Computed values

* BaCaAu2As2 (P-3m1): optB88-vdW computed bandgap energy 0.00 eV
* MnAg3S4 (I-42m), (100) surface, 11.2 Å film: PBEsol E_vac − EF 5.53 eV